Simulation summary

## Hf(OEt)4 adsorbed on α-cristobalite SiO2(101) with 4.9 single silanols per nm², coverage 0.61 per nm², reacted: HfC8H21O4 (with H from the surface, on O)
rev-vdW-DF2//r²SCAN+rVV10 results
remark: the same calculation in r2SCAN+rVV10 missed its lab check; counts from the monomer, though the vapour can be largely dimers; other products may be lower
reactive adsorption energy from the gas (negative if exothermic): -1.92 eV